{"compound": "C40 Al2W", "method": "DFT (r2SCAN)", "interband ε2 (0.5 eV)": 38, "interband ε2 (0.75 eV)": 49, "interband ε2 (1 eV)": 39, "interband ε2 (1.25 eV)": 27, "interband ε2 (1.5 eV)": 21, "interband ε2 (2 eV)": 15}
{"compound": "Ag2BiSbTe4", "space_group": "No. 119", "method": "r2SCAN+rVV10", "interband ε2 (3 eV)": 11, "interband ε2 (5 eV)": 3.9}
{"compound": "Hf2NbZn", "space_group": "P4/mmm", "method": "DFT (r2SCAN)", "interband ε2 (0.5 eV)": 67, "interband ε2 (0.75 eV)": 38, "interband ε2 (1 eV)": 36, "interband ε2 (1.25 eV)": 21, "interband ε2 (1.5 eV)": 14, "interband ε2 (2 eV)": 16}
{"compound": "MoRuZn", "space_group": "No. 107", "method": "DFT (r2SCAN)", "interband ε2 (0.5 eV)": 35, "interband ε2 (0.75 eV)": 28, "interband ε2 (1 eV)": 27, "interband ε2 (1.25 eV)": 32, "interband ε2 (1.5 eV)": 38, "interband ε2 (2 eV)": 23}
{"compound": "CuHf3Ni8", "space_group": "No. 160", "method": "DFT (r2SCAN)", "interband ε2 (0.5 eV)": 103, "interband ε2 (0.75 eV)": 50, "interband ε2 (1 eV)": 44, "interband ε2 (1.25 eV)": 49, "interband ε2 (1.5 eV)": 43, "interband ε2 (2 eV)": 24}
{"compound": "Ag5La6Ru", "space_group": "No. 65", "method": "DFT (r2SCAN)", "interband ε2 (0.5 eV)": 67, "interband ε2 (0.75 eV)": 37, "interband ε2 (1 eV)": 19, "interband ε2 (1.25 eV)": 15, "interband ε2 (1.5 eV)": 16, "interband ε2 (2 eV)": 17}
{"compound": "AgAl5", "space_group": "No. 164", "method": "DFT (r2SCAN)", "interband ε2 (3 eV)": 8.5, "interband ε2 (5 eV)": 1.8}
{"compound": "GePt", "space_group": "No. 12", "method": "DFT (r2SCAN)", "interband ε2 (0.5 eV)": 43, "interband ε2 (0.75 eV)": 41, "interband ε2 (1 eV)": 45, "interband ε2 (1.25 eV)": 27, "interband ε2 (1.5 eV)": 23, "interband ε2 (2 eV)": 19}
{"compound": "Y3MgN", "space_group": "Pm-3m", "method": "DFT (r2SCAN)", "interband ε2 (0.5 eV)": 34, "interband ε2 (0.75 eV)": 24, "interband ε2 (1 eV)": 15, "interband ε2 (1.25 eV)": 14, "interband ε2 (1.5 eV)": 13, "interband ε2 (2 eV)": 14}
{"compound": "Ba3Au4P2", "space_group": "C2/m", "method": "r2SCAN+rVV10", "interband ε2 (0.5 eV)": 8.1, "interband ε2 (0.75 eV)": 5.0, "interband ε2 (1 eV)": 4.8, "interband ε2 (1.25 eV)": 5.9, "interband ε2 (1.5 eV)": 8.5, "interband ε2 (2 eV)": 10}
{"compound": "RhV3", "space_group": "No. 71", "method": "DFT (r2SCAN)", "interband ε2 (3 eV)": 26, "interband ε2 (5 eV)": 10}
{"compound": "AlNSc2Zr", "space_group": "No. 123", "method": "DFT (r2SCAN)", "interband ε2 (3 eV)": 15, "interband ε2 (5 eV)": 5.4}
{"compound": "AsLa2Te", "space_group": "No. 123", "method": "r2SCAN+rVV10", "interband ε2 (0.5 eV)": 1.1, "interband ε2 (0.75 eV)": 2.3, "interband ε2 (1 eV)": 1.0, "interband ε2 (1.25 eV)": 0.58, "interband ε2 (1.5 eV)": 1.6, "interband ε2 (2 eV)": 4.6}
{"compound": "Se3Sr2Y", "space_group": "No. 164", "method": "r2SCAN+rVV10", "interband ε2 (3 eV)": 0.43, "interband ε2 (5 eV)": 5.6}
{"compound": "CHo5Si3", "space_group": "No. 193", "method": "DFT (r2SCAN)", "interband ε2 (0.5 eV)": 28, "interband ε2 (0.75 eV)": 17, "interband ε2 (1 eV)": 27, "interband ε2 (1.25 eV)": 26, "interband ε2 (1.5 eV)": 15, "interband ε2 (2 eV)": 14}
{"compound": "GeIn5", "space_group": "No. 65", "method": "DFT (r2SCAN)", "interband ε2 (3 eV)": 6.4, "interband ε2 (5 eV)": 1.4}
{"compound": "Ge4La2Pd3Pt", "space_group": "No. 115", "method": "DFT (r2SCAN)", "interband ε2 (3 eV)": 6.9, "interband ε2 (5 eV)": 7.9}
{"compound": "GeNb", "space_group": "No. 198", "method": "DFT (r2SCAN)", "interband ε2 (0.5 eV)": 58, "interband ε2 (0.75 eV)": 33, "interband ε2 (1 eV)": 28, "interband ε2 (1.25 eV)": 26, "interband ε2 (1.5 eV)": 23, "interband ε2 (2 eV)": 22}
{"compound": "Fe3NiY2", "space_group": "No. 166", "method": "DFT (r2SCAN)", "interband ε2 (0.5 eV)": 42, "interband ε2 (0.75 eV)": 45, "interband ε2 (1 eV)": 49, "interband ε2 (1.25 eV)": 42, "interband ε2 (1.5 eV)": 27, "interband ε2 (2 eV)": 18}
{"compound": "C20H20AsF6O4S12", "space_group": "No. 2", "method": "r2SCAN+rVV10", "interband ε2 (0.5 eV)": 0.03, "interband ε2 (0.75 eV)": 0.00, "interband ε2 (1 eV)": 0.00, "interband ε2 (1.25 eV)": 0.05, "interband ε2 (1.5 eV)": 0.71, "interband ε2 (2 eV)": 0.11}
{"compound": "Ca2CuIrN2", "space_group": "Pmmm", "method": "DFT (r2SCAN)", "interband ε2 (0.5 eV)": 11, "interband ε2 (0.75 eV)": 9.4, "interband ε2 (1 eV)": 11, "interband ε2 (1.25 eV)": 9.1, "interband ε2 (1.5 eV)": 6.1, "interband ε2 (2 eV)": 3.8}
{"compound": "BiPRb2Sn2", "space_group": "No. 156", "method": "r2SCAN+rVV10", "interband ε2 (0.5 eV)": 0.58, "interband ε2 (0.75 eV)": 2.0, "interband ε2 (1 eV)": 1.8, "interband ε2 (1.25 eV)": 2.9, "interband ε2 (1.5 eV)": 4.3, "interband ε2 (2 eV)": 5.9}
{"compound": "AgCaCu2In3Y2", "space_group": "No. 38", "method": "DFT (r2SCAN)", "interband ε2 (0.5 eV)": 27, "interband ε2 (0.75 eV)": 37, "interband ε2 (1 eV)": 35, "interband ε2 (1.25 eV)": 31, "interband ε2 (1.5 eV)": 27, "interband ε2 (2 eV)": 19}
{"compound": "AlCu2Zn", "space_group": "No. 123", "method": "DFT (r2SCAN)", "interband ε2 (0.5 eV)": 27, "interband ε2 (0.75 eV)": 33, "interband ε2 (1 eV)": 11, "interband ε2 (1.25 eV)": 8.7, "interband ε2 (1.5 eV)": 7.6, "interband ε2 (2 eV)": 25}
{"compound": "HfVZn4", "space_group": "No. 216", "method": "DFT (r2SCAN)", "interband ε2 (0.5 eV)": 28, "interband ε2 (0.75 eV)": 36, "interband ε2 (1 eV)": 26, "interband ε2 (1.25 eV)": 20, "interband ε2 (1.5 eV)": 26, "interband ε2 (2 eV)": 31}
{"compound": "CrMoNbTa", "space_group": "No. 216", "method": "DFT (r2SCAN)", "interband ε2 (0.5 eV)": 53, "interband ε2 (0.75 eV)": 54, "interband ε2 (1 eV)": 43, "interband ε2 (1.25 eV)": 28, "interband ε2 (1.5 eV)": 23, "interband ε2 (2 eV)": 23}
{"compound": "Rh5Te8", "space_group": "No. 164", "method": "DFT (r2SCAN)", "interband ε2 (0.5 eV)": 53, "interband ε2 (0.75 eV)": 36, "interband ε2 (1 eV)": 36, "interband ε2 (1.25 eV)": 27, "interband ε2 (1.5 eV)": 26, "interband ε2 (2 eV)": 17}
{"compound": "LaFe6Si6", "space_group": "P6/mmm", "method": "DFT (r2SCAN)", "interband ε2 (3 eV)": 14, "interband ε2 (5 eV)": 14}
{"compound": "MoZn3", "space_group": "No. 194", "method": "DFT (r2SCAN)", "interband ε2 (3 eV)": 16, "interband ε2 (5 eV)": 16}
{"compound": "FeInTi2", "space_group": "No. 123", "method": "DFT (r2SCAN)", "interband ε2 (3 eV)": 18, "interband ε2 (5 eV)": 9.8}
{"compound": "GaInMg", "space_group": "No. 38", "method": "DFT (r2SCAN)", "interband ε2 (3 eV)": 7.2, "interband ε2 (5 eV)": 1.5}
{"compound": "La2Si3Zn5", "space_group": "No. 115", "method": "DFT (r2SCAN)", "interband ε2 (3 eV)": 14, "interband ε2 (5 eV)": 7.7}